Computed values

Formula; Symmetry; Method; Calculated Eg [eV]
Ti2CuAl; Amm2; r2SCAN+SOC; 0.00